Within r2SCAN, Sc3InSi4O14 in R-3m, no. 166 is found to have a shear modulus (Hill average) of 148.3 GPa, a Young's modulus (Hill average) of 375.2 GPa, a Poisson's ratio (Hill average) of 0.265, a longitudinal speed of sound in a polycrystal of 9.851 km/s, a transverse speed of sound in a polycrystal of 5.572 km/s and an elastic Debye temperature of 878.6 K. The Cd_Mg defect in MgIr2In in Fm-3m, no. 225 (1 in every 8 substituted) was studied in r2SCAN+SOC, where its substitution energy equals 1.3 eV. Within PBEsol, LiCuNb2Se6 in R3, no. 146 is found to have a volume of 20 Å³/atom. Within r2SCAN, a (11-20) film of Ba2AgSi (~9 Å thick, indexed on the ordered crystal's axes, outermost Ag replaced by Au) (remark: doubtful: a missing or small moment may come from starting with too little spin, or none) is found to have a calculated band gap of 0.0 eV. Within r2SCAN+D3(BJ)-ATM, a neutral N-on-Br antisite in Ba2CN2BrI in Cm (28-atom cell) (remark: doubtful: it relaxed to a cell whose proportions differ from the given one's by over 8%) is found to have a net spin moment of the cell of 2 μB and a largest spin moment on one atom of 1.798 μB. The As_Si defect in SrRhGeSi2 in I4mm, no. 107 (1 in every 10 substituted) was studied in vdW-DF3-opt1, where its density of states within about 0.4 eV of the Fermi level equals 0.355 states/eV per atom. The Se_Pb⁰ defect (next to 4 S and 2 Se) in ordered PbS0.25Se0.75 in P4/mmm, no. 123 (cell size N_atoms = 32) was studied in LDA (remark: doubtful), where its net spin moment of the cell equals 0.211 μB and its largest spin moment on one atom equals 0.137 μB. ordered ZnSe0.5S0.25Te0.25 in I-42m, no. 121 was studied in PBEsol+D3(BJ)+U, where its hole mass (harmonic mean over directions) equals 0.323 m_e. the Pb2CdSeTe2(110) surface in C2/m, no. 12 (8.3 Å thick film) was studied in TM (remark: doubtful: it includes the strain energy of another functional's geometry), where its surface energy equals 0.3 J/m2. The Fe_Co defect (site 4 of 5) in Co5Pt7 in Cm, no. 8 (1 in every 15 substituted) was studied in r2SCAN, where its density of states within about 0.4 eV of the Fermi level equals 0.801 states/eV per atom, its spin polarisation near the Fermi level equals -45.52 %, its net spin moment of the cell equals 38.42 μB and its largest spin moment on one atom equals 3.270 μB. Within r2SCAN, a neutral Mo vacancy in Nb4MoCN4 in P3m1 (40-atom cell) is found to have a density of states within about 0.4 eV of the Fermi level of 0.282 states/eV per atom. Within r2SCAN, CsF2 in I4/mmm is found to have a lattice constant a of 4.176 Å and a lattice constant c of 7.300 Å. Within rVV10, the V_B⁰ defect (site 2 of 3) in Al2B5N7 in Cm, no. 8 (cell size N_atoms = 42) is found to have a net spin moment of the cell of 1 μB and a largest spin moment on one atom of 0.425 μB. Within HISS, the YPt2Ge(001) surface in Pnma, no. 62 (8.3 Å thick film) (remark: doubtful: it includes the strain energy of another functional's geometry) is found to have a surface energy of 1.5 J/m2. The P_Se defect in Y4TeSe2 in R-3m, no. 166 (12.5% P doping) was studied in OFR2, where its density of states within about 0.4 eV of the Fermi level equals 0.618 states/eV per atom. Al2GaP2As in Imm2, no. 44 was studied in r2SCAN, where its volume equals 21 Å³/atom. Within HSE06, Pb6SnS7 in Immm, no. 71 is found to have a calculated widest gap near the Fermi level of 0.610 eV and a calculated gap between filled and empty levels of 0.610 eV. The (101) surface of CdSe in P42/mnm (11.2 Å film) was studied in PBEsol, where its surface energy equals 0.3 J/m2. The (010) surface of YbBr2 in Pnnm (13.5 Å film) was studied in r2SCAN (remark: 4f levels left out), where its electron affinity equals 2.5 eV. the AgAuS2(010) surface in C2/m, no. 12 (5.4 Å thick film) was studied in HISS, where its density of states within about 0.2 eV of the Fermi level equals 0.548 states/eV per atom. Co7Cu in R-3m, no. 166 was studied in PBEsol+DMFT, where its largest lasting moment of a d shell in the paramagnet equals 0.826 μB and its largest instantaneous moment of a d shell equals 1.624 μB. Within r2SCAN, V substituting for Cd (site 1 of 3) in MgCd5Te6 in R3 (1 in 10) is found to have a lattice constant a of 8.002 Å, a lattice constant c of 22.54 Å, a mean distance from the doped site to its 4 nearest neighbours of 2.740 Å and a change in volume per atom of -0.852 %. The Se_Te defect in V2Te in P4/nmm, no. 129 (1 in every 8 substituted) was studied in r2SCAN+D3(BJ), where its density of states within about 0.4 eV of the Fermi level equals 0.771 states/eV per atom. Within MS1, a (001) film of WCr2 (thickness: approx. 13 Å) (remark: doubtful) is found to have a density of states within about 0.2 eV of the Fermi level of 0.430 states/eV per atom, a spin polarisation near the Fermi level of -2.31 % and a largest spin moment on one atom of 2.329 μB.